A defect pair of boron substituting for carbon and oxygen in an interstitial position in 4H-SiC (4H polytype, charge +2, spin 1/2, on the quasi-cubic site of C, about Cs symmetry, nucleus: C with 4 Si at 1.85 to 1.90 Å, 2.87 Å from the atom with the most spin, mean of 2 alike) was studied in HSE, where its smallest-magnitude principal component of the carbon-13 HFC tensor equals 0.12 MHz, its middle principal component of the carbon-13 HFC tensor (ordered by magnitude) equals 0.43 MHz, its principal ¹³C hyperfine coupling constant of largest magnitude equals 15.3 MHz and its core polarisation term of the ¹³C isotropic HFCC equals -5.27 MHz.